At the DFT (r2SCAN) level, triclinic CaZr7Ta8C16 (calcium zirconium tantalum carbide) in P-1 shows an incompressibility of 271 GPa.

According to DFT (r2SCAN), rhombohedral Hf-Fe-Co compound Hf3FeCo8 in R3m has an incompressibility of 185 GPa.

At the r2SCAN+rVV10 level, monoclinic Tl16Hg7WTe16 (thallium mercury tungsten telluride) in Cm shows a volumetric mass density of 8.60 g/cc, a decomposition energy ΔEd (compound minus competing phases) of 121 meV atom⁻¹ and a cohesive energy of 2.44 eV/atom.

At the G₀W₀@r2SCAN (with r2SCAN's spin-orbit coupling added) level, trigonal HgRe2O8 (mercury rhenium oxide) in P-3m1 shows a calculated min. direct gap (G0W0, incl. SOC) of 5.75 eV and a calculated difference between the direct and fundamental band gaps (G0W0+SOC) of 0.28 eV.

According to DFT (r2SCAN), the (111) surface of naquite (iron monosilicide) (NM calculation) (remark: may be polar) has a surface energy of 2.9 J m⁻².

According to DFT (r2SCAN), the (11-22) surface of hexagonal Ta2Ni3Si (tantalum nickel silicide) in P6_3/mmc (remark: on (11−22), with the saddle 0.76 eV below the gas) has a r2SCAN E_act for surface dissociation of H2O (gas-phase initial state) of 0.00 eV.

At the DFT (r2SCAN) level, the (301) surface of K2ZnSnTe4 in I-42m shows a surface energy of 0.3 J m⁻².

According to r2SCAN+rVV10, the (001) surface of orthorhombic LaPS in Pnma has an ionization energy of 5.2 eV.

According to DFT (r2SCAN), Li2MgSnS4 in Pmn21 has an average volume per atom of 22 Å³ per atom.

According to DFT (r2SCAN), the (210) surface of ScNi3 in Pm-3m has a work function of 3.9 eV.

According to DFT-PBEsol, a neutral Pt vacancy in BaPt in P63/mmc (Pt-rich) has a formation enthalpy of 1.7 eV.

At the DFT (r2SCAN) level, orthorhombic BaTm2Se4 (barium thulium selenide) in Pnma shows an incompressibility of 58 GPa.

At the hybrid DFT (HSE06) level, orthorhombic BaLu2Te4 (barium lutetium telluride) in Pnma shows a calculated minimum vertical gap between the valence and conduction bands of 1.35 eV and a calculated band gap with SOC of 1.09 eV.

At the DFT (r2SCAN) level, monoclinic MnPt11Ge24 (manganese platinum germanide) in P2/m shows an average volume per atom of 18 Å³ per atom.

At the hybrid DFT (HSE06) level, monoclinic InB3O6 in C2 shows a calculated minimum vertical gap between the valence and conduction bands of 5.59 eV, a calculated band gap with SOC of 5.29 eV, a volumetric mass density of 3.36 g/cc and a decomposition energy ΔEd (compound minus competing phases) of 18 meV atom⁻¹.

According to DFT (r2SCAN), Mg5Tc2 in P63/mmc has a volumetric mass density of 3.93 g/cc, a decomposition energy ΔEd (compound minus competing phases) of 257 meV atom⁻¹, a cohesive energy of 2.77 eV/atom and a density of states at the Fermi level of 0.27 per eV per atom.

According to DFT (r2SCAN), orthorhombic Fe-Pt-Ga compound Fe3Pt4Ga in Pmmm has a volumetric mass density of 14.95 g/cc, a decomposition energy ΔEd (compound minus competing phases) of 31 meV atom⁻¹, a cohesive energy of 5.35 eV/atom and a density of states at the Fermi level of 0.46 per eV per atom.

At the DFT (r2SCAN) level, hexagonal Co-Ni compound Co3Ni in P6_3/mmc shows a modulus of elasticity in shear of 114 GPa and an elastic modulus (E) of 293 GPa.

At the hybrid DFT (HSE06) level, orthorhombic Zr3TaN2 (zirconium tantalum nitride) in Cmcm shows a calculated electronic band gap of 0.0 eV.

At the r2SCAN+rVV10 level, monoclinic Y6GaSe3S2 in C2/m shows an average volume per atom of 23 Å³ per atom.

According to hybrid DFT (HSE06), monoclinic Y4Al2O9 in P2_1/c has a calculated minimum vertical gap between the valence and conduction bands of 6.12 eV and a calculated band gap with SOC of 6.07 eV.

According to DFT (r2SCAN), the (11-23) surface of Sm2Rh3Ge in R-3m has a surface energy of 1.5 J m⁻².

According to r2SCAN+rVV10, a neutral Te vacancy in Ag2CdGeTe3Se in Cm (Te-rich) has a formation enthalpy of 1.6 eV.

At the r2SCAN+rVV10 level, GdAuTe2 in P3m1 shows a volumetric mass density of 8.25 g/cc, a decomposition energy ΔEd (compound minus competing phases) of 103 meV atom⁻¹ and a cohesive energy of 4.23 eV/atom.

At the r2SCAN+DMFT at 600 K with a fixed double counting, paramagnetic level, D019 Co3Pt in P6_3/mmc (double counting: fixed, kelvin: 600) shows a DMFT bandgap Eg in the PM phase of 0.0 eV.

According to DFT (r2SCAN), the (101) surface of tetragonal KBeAsO4 in I-4 has a surface energy of 0.6 J m⁻².

According to DFT (r2SCAN), CsGdBeTe3 in Cmcm has a modulus of elasticity in shear of 10 GPa and an elastic modulus (E) of 25 GPa.

At the DFT (r2SCAN) level, the (210) surface of orthorhombic TbPdGe (terbium palladium germanide) in Pnma shows a work function of 3.9 eV.

According to r2SCAN+U, monoclinic TiV2O4 (titanium vanadium oxide) in C2/m has an average volume per atom of 11 Å³ per atom.

At the DFT (r2SCAN) level, tetragonal Hf-Nb-In compound Hf2NbIn in P4/mmm shows an incompressibility of 115 GPa.

At the DFT-PBEsol level, monoclinic Sn5Te7 (tin telluride) in C2/m shows an incompressibility of 36 GPa.

According to r2SCAN+rVV10, the (0001) surface of trigonal PrRhBr (praseodymium rhodium bromide) in P-3m1 has a work function of 4.7 eV.